calcium bismuth zirconium oxide CaBi2ZrO6 [No. 146], at 1.5 GPa by r2SCAN meta-GGA => ΔV/V_0 -2.107 %
hafnium indium nitride Hf2In2N [No. 166], at 4 GPa by r2SCAN meta-GGA => ΔV/V_0 -3.087 %
Rb2CdF2Cl2 [No. 139], at 1.5 GPa by r2SCAN meta-GGA => ΔV/V_0 -4.388 %
chalcopyrite ZnSiAs2 [No. 122], at 6 GPa by DFT (PBEsol) => ΔV/V_0 -6.591 %
copper titanium telluride Cu4TiTe4 [No. 121], at 2 GPa by r2SCAN meta-GGA => ΔV/V_0 -3.167 %
Al2PAs [No. 115], at 8 GPa by r2SCAN meta-GGA => ΔV/V_0 -7.784 %
Ti-Nb-Co compound Ti4NbCo5 [No. 123], at 3 GPa by r2SCAN meta-GGA => ΔV/V_0 -1.722 %
Y-Zn-Ga compound YZnGa [No. 186], at 4 GPa by r2SCAN meta-GGA => ΔV/V_0 -4.461 %
CB4Cl6O [No. 160], at 1.5 GPa by r²SCAN+D3(BJ) => ΔV/V_0 -10.01 %
Co-Ni-Ga compound CoNi2Ga3 [No. 123], at 2 GPa by r2SCAN meta-GGA => ΔV/V_0 -1.064 %
GaAl2As3 [I-4m2], at 2 GPa by r2SCAN meta-GGA => ΔV/V_0 -2.482 %
scandium aluminum nitride ScAlN2 [No. 166], at 4 GPa by r2SCAN meta-GGA => ΔV/V_0 -1.615 %
palladium platinum silver sulfide Pd3PtAg2S6 [No. 164], at 4 GPa by HSE06 hybrid DFT => ΔV/V_0 -5.840 %
Sb4Se3 [No. 166], at 3 GPa by rVV10 => ΔV/V_0 -6.272 %
gallium aluminum nitride GaAlN2 [No. 166], at 9 GPa by r2SCAN meta-GGA => ΔV/V_0 -3.164 %
sodium magnesium tin selenide Na2MgSnSe4 [No. 82], at 1.5 GPa by r2SCAN meta-GGA => ΔV/V_0 -7.713 %
LaCoAl5 [P4/mmm], at 3 GPa by r2SCAN meta-GGA => ΔV/V_0 -3.134 %
lanthanum palladium manganese germanide LaPdMnGe2 [No. 119], at 10 GPa by DFT (PBEsol) => ΔV/V_0 -7.526 %
SrNiF6 [R-3m], at 4 GPa by HSE06 hybrid DFT => ΔV/V_0 -5.779 %
In7PAs6 [No. 160], at 8 GPa by r2SCAN meta-GGA => ΔV/V_0 -10.06 %
TeO3 [R-3c], at 6 GPa by r2SCAN meta-GGA => ΔV/V_0 -4.896 %
MoSbBi [No. 139], at 2 GPa by rVV10 => ΔV/V_0 -3.750 %
Si2CGe [No. 115], at 10 GPa by r2SCAN meta-GGA => ΔV/V_0 -6.771 %
PbSe2 [I4/mcm], at 1.5 GPa by r2SCAN meta-GGA => ΔV/V_0 -2.756 %